Simulation summary

surface-bound SiH on the (111) facet of rhodium, in-plane cell area 1.01 nm² by rev-vdW-DF2 (remark: lies above a mixture of thinner and denser layers in rev-vdW-DF2) -> E<sub>f</sub> per adsorbate at 13.9 nm⁻² (average, referenced to SiH<sub>4</sub>(g) and H<sub>2</sub>(g)) -1.17 eV
excess oxygen atom in a-TaC, one supercell, highest-energy transition state of the easiest percolating path, with Ta atoms at 1.95, 1.96 and 1.99 Å by r²SCAN (remark: a learned potential made the glass) -> atoms-in-molecules (AIM) net charge on the O atom -1.24 e, approximate partial volume of O 11.6 Å3, maximum host-atom displacement (C atom) 0.75 Å
(100)-(2×1) Si<sub>0.5</sub>Ge<sub>0.5</sub> with a single H on each dimer atom, after trading 4.9 H per nm² for F, reaction H(surface) + 1/2 F2(g) → F(surface) + 1/2 H2(g), surface area of 1.23 nm² per cell by rev-vdW-DF2//r2SCAN+rVV10 (remark: r2SCAN+rVV10 missed its lab check on metals; a rebuilt layer, which a real surface needn't reach; one random arrangement of the alloy) -> avg. reaction energy, zero to current coverage -3.61 eV
amorphous mixed oxide of indium, gallium and zinc in the atomic proportions 3:1:1, In atom (bonded to 5 O at 2.07 to 2.22 Å), quenched sample no. 3, free of defects by r²SCAN (remark: such values missed their lab check, which had only other elements; a learned potential made the glass) -> ¹¹⁵In NMR quadrupolar coupling parameter C_Q -163 MHz, asymmetry parameter η of the electric field gradient tensor 0.61
bare α-Al2O3(0001), F atom (bonded to W, and to Al of the surface; F-W 2.22 Å, F-surface Al 1.75 Å) of intact adsorbed WF6, coverage 0.73 per nm² by HSE06 ΔSCF on r2SCAN+rVV10 geometries (remark: its lab check passed, but had no case like this; partly dissociated, with a bond stretched by over 18%; at best metastable, as a reacted form is lower; a bond of the surface opens) -> F 1s binding energy (referenced to the vacuum level of the adsorbate-free surface, calibrated to one measured line) 691.24 eV
Al(CH<sub>3</sub>)Cl<sub>2</sub> on the Al/Co-terminated (110) surface of CoAl by r2SCAN+rVV10//rev-vdW-DF2 (remark: the same calculation in rev-vdW-DF2 missed its lab check on binding energies; some starts fell apart, so it may be short-lived; the slab's lower magnetic state isn't used) -> adsorption Gibbs free energy ΔG<sub>ads</sub>(T, p) at T = 200 °C and p = 10 Pa, harmonic approximation -0.60 eV, adsorption Gibbs free energy ΔG<sub>ads</sub>(T, p) at T = 300 °C and p = 10 Pa, harmonic approximation -0.35 eV, adsorption Gibbs free energy ΔG<sub>ads</sub>(T, p) at T = 400 °C and p = 10 Pa, harmonic approximation -0.09 eV
nitrogen adatom on fluorine-terminated silicon (100)-(2×1) with one fluorine atom on each dimer atom, adsorbate density 0.85 nm^-2 by HSE06-D3//r2SCAN+rVV10 (remark: not checked against measurements; the gap nearly closes, so it's sensitive to the cell and method; a bond of the surface opens) -> ΔE<sub>ads</sub> (negative means binding) -5.13 eV, adsorption energy with respect to 1/2 N<sub>2</sub>(g) -0.22 eV
reaction cyclo[C(CH2CH3)CH2CHCHCHCH]* → PhEt* + H* on Mo(110), PhEt: ethylbenzene by harmonic transition-state theory on rev-vdW-DF2 (remark: this method missed its lab check on barriers) -> log10 k<sub>fwd</sub> (s⁻¹) at 200 °C 13.0, log10 k<sub>fwd</sub> (s⁻¹) at 300 °C 13.1, log10 k<sub>fwd</sub> (s⁻¹) at 400 °C 13.1, log₁₀(k_−1/s⁻¹), reverse step, per site with θ = 1 for each reacting adsorbate, T = 300 °C 3.8
aqueous-phase conversion of [Mo(OH)<sub>3</sub>(H<sub>2</sub>O)<sub>3</sub>]⁺ to [Mo(OH)<sub>4</sub>(H<sub>2</sub>O)<sub>2</sub>] with release of H⁺ by r2SCAN-D4/SMD//B3LYP-D4 with 12 explicit outer waters (remark: the same calculation in ωB97M-V/SMD missed its lab check; the method's mean absolute error on like measurements is 2.6 log units) -> pKa (25 °C) 4.0
amorphous In-Ga-Zn oxide (In:Ga:Zn = 1:1:4), O atom (neighbours Zn at 1.93 Å (which has 4 O), Zn at 1.95 Å (4 O), Zn at 2.02 Å (4 O), Zn at 2.07 Å (4 O)), defect-free, quenched sample 2, rearranged to a lower form, 1 eV broadening, energy scale calibrated to ZnO's measured peak by LAK with a full core hole on r2SCAN geometries (remark: not checked against measurements; a learned potential made the glass) -> O K-edge absorption cross section at the 1st of 3 peaks 1.18 Mb, O K-edge absorption cross section at the 2nd of 3 peaks 0.97 Mb, O K-edge XAS peak height (absolute cross section, 3rd of 3 peaks) 0.52 Mb
bare monoclinic ZrO<sub>2</sub>(-111) substrate, ordered monolayer of the phosphonic acid C10H6F17O3P (R-PO(OH)2 → RPO3H* + H*, R = 1H,1H,2H,2H-perfluorodecyl, H* on a surface anion), packing density 3.38 molecules/nm², 3 per supercell by r2SCAN+rVV10 on rev-vdW-DF2 geometries (remark: not checked against measurements; protons moved, so the layer isn't quite the equation's product) -> per-molecule reaction energy ΔE<sub>r</sub> (from the uncoated surface and gaseous reactant, ΔE<sub>r</sub> < 0 favorable) -4.03 eV
tetragonal (P42/nmc) Hf<sub>0.5</sub>Zr<sub>0.5</sub>O<sub>2</sub>:Al with Al at a cation-site fraction of 6.25% and compensating V_O at an O-site fraction of 1.56%, in-plane lattice fixed to the polar phase's (001) plane at -2% biaxial strain, most stable orientation of this phase, one Hf<sub>15</sub>Zr<sub>15</sub>Al<sub>2</sub>O<sub>63</sub> special quasirandom structure by r²SCAN (remark: not checked against measurements) -> pseudocubic lattice parameter, shortest axis 4.929 Å, intermediate pseudocubic lattice parameter 5.115 Å, longest pseudocubic lattice parameter 5.155 Å
WN (space group Pm-3m), zinc substitutional on tungsten, chemical potentials bounded by the elemental phases or spontaneous vacancy formation, competing compounds not considered by RPBE on r2SCAN geometries (remark: not checked against measurements) -> E<sub>sol</sub>(Zn), W-rich, μ_Zn = E<sub>bulk</sub>(Zn) 2.68 eV, E<sub>sol</sub>(Zn), N-rich, μ_Zn = E<sub>bulk</sub>(Zn) 2.20 eV
cluster of 3 Au atoms on a WSe<sub>2</sub> monolayer, most favorable stacked or standing-up configuration by r2SCAN+rVV10 -> shortest Au-Au distance in the cluster 2.55 Å, closest contact with a surface Se atom 2.48 Å, net Bader charge of the cluster -0.20 e, Hirshfeld-partitioned net spin moment on the supported cluster 0.7 μB, cluster/support interaction energy with the isolated cluster kept at its adsorbed geometry (positive for attraction) 2.15 eV
TlBi<sub>2</sub> (space group P6/mmm), DFT-r2SCAN optimised crystal structure by r²SCAN (remark: without dispersion, so weakly bound layers or chains may lie too far apart; the lattice has imaginary phonons at 295 K in one or more functionals) -> average Fermi velocity 12.7 ×10⁵ m/s
Hf<sub>3</sub>Cu<sub>4</sub>Si<sub>2</sub> (space group P-62m), DFT-r2SCAN optimised crystal structure by r2SCAN + spin-orbit coupling + Boltzmann transport with a constant relaxation time (remark: the same calculation in r2SCAN missed its lab check on Hall coefficients for a constant mean free path; the mean Hall coefficient's sign depends on the scattering that is assumed) -> weak-field ordinary Hall coefficient at 295 K with the magnetic field along the a axis -2.36 ×10⁻¹⁰ m³/C, normal Hall coefficient at 295 K in a weak magnetic field parallel to c (negative for n-type conduction) 5.89 ×10⁻¹⁰ m³/C, directionally averaged low-field Hall coefficient R<sub>0</sub> at T = 295 K 0.394 ×10⁻¹⁰ m³/C
the gas-phase reaction SbH2(NHtBu) → SbH2 + NHtBu by r2SCAN-D4//PBE0-D3(BJ) (remark: not checked against measurements) -> bond dissociation energy at 298 K (as an enthalpy) 209.4 kJ mol⁻¹
zinc blende Al0.67Sc0.33N with Hf on 12.5% of the cation sites and compensating vacancies on 4.17% of the cation sites, stress-free, one quasi-random Al24Sc16Hf6N48 cell by LDA (remark: not checked against measurements) -> lattice parameter a 4.580 Å
HfO<sub>2</sub> (space group P2<sub>1</sub>/c), (-1 1 1) face, baddeleyite structure, axes a < b < c, β = 100°, 15.7 Å slab, relaxed in the 1×1 cell, cut between atomic planes 0.67 Å apart, with O outermost on both sides, for the O atom 0.92 Å below the outermost atom by r²SCAN -> z − z<sub>bulk</sub> (z along the outward surface normal) 0.11 Å, in-plane shift Δr<sub>∥</sub> from the bulk lattice site 0.07 Å, Bader effective charge Q -1.31 e, shortest O-Hf interatomic distance 2.054 Å
polar Pca2₁ phase of Hf<sub>0.5</sub>Zr<sub>0.5</sub>O<sub>2</sub> with 6.25 cat.% Ca and 6.25 cat.% W, relaxed lattice parameters and positions (zero stress), one Hf<sub>14</sub>Zr<sub>14</sub>Ca<sub>2</sub>W<sub>2</sub>O<sub>64</sub> SQS, no configurational averaging by r2SCAN+rVV10 -> average Bader charge per Ca atom 1.58 e, average Bader charge per Hf atom 2.73 e, average Bader charge per Zr atom 2.69 e, average Bader charge per W atom 3.13 e, average Bader charge per O atom -1.33 e
In3AlAs4 (space group P-43m), Sb on Al's site, an ordered alloy, with the pure elements as reservoirs by rev-vdW-DF2 with HSE06 band edges (remark: not checked against measurements) -> defect formation energy at mid-gap 2.11 eV, ground-state defect charge for E<sub>F</sub> − E<sub>V</sub> = E<sub>g</sub>/2 2 e
short-circuited Zr(0001)/Hf<sub>0.5</sub>Zr<sub>0.5</sub>O<sub>2</sub>(001)/Zr(0001) capacitor with a polar Pca2_1 film, 8 cation planes thick, ordered alloy, hcp Zr strained to fit the film, abrupt single-domain model, polarization counted from cubic fluorite, planes counted from the interface that the polarization points away from by r2SCAN+rVV10 (remark: not checked against measurements; the electrode is strained by up to 6.6%; an electrode reconstructed) -> DOS at the Fermi level in cation layer 1 0.19 per eV per cation, DOS at the Fermi level in cation layer 2 0.0086 per eV per cation, DOS at the Fermi level in cation layer 3 0.00066 per eV per cation, DOS at the Fermi level in cation layer 4 9.8e-05 per eV per cation, DOS at the Fermi level in cation layer 5 0.00014 per eV per cation, DOS at the Fermi level in cation layer 6 0.0017 per eV per cation
RuI<sub>3</sub>* on mixed Ru/Si-terminated RuSi(110) (CsCl structure) by detailed balance with unit sticking on optB88-vdW//rev-vdW-DF2 (remark: the same calculation in rev-vdW-DF2 missed its lab check on binding energies) -> log10 of the desorption rate constant in s⁻¹ at 200 °C -35.4, log10 of the desorption rate constant in s⁻¹ at 300 °C -25.9, log10 of the desorption rate constant in s⁻¹ at 400 °C -19.2
substoichiometric polar Pca2_1 HfO<sub>2</sub> with uncompensated oxygen vacancies occupying 1.56% of the O sublattice, (111) film at 0% biaxial strain, Hf32O63 cell, lowest unconstrained path found for polarization reversal in 32 formula units by r2SCAN+rVV10 (remark: not checked against measurements; a path that begins at a vacancy wasn't tried) -> ferroelectric switching energy barrier 56.1 meV per formula unit